DFT results

* orthorhombic Mg₃Zr₂O₇ [Cmcm]: r²SCAN theoretical density 4.26 g/cc, decomposition energy (negative if stable) 180 meV atom⁻¹, E_coh per atom 6.21 eV/atom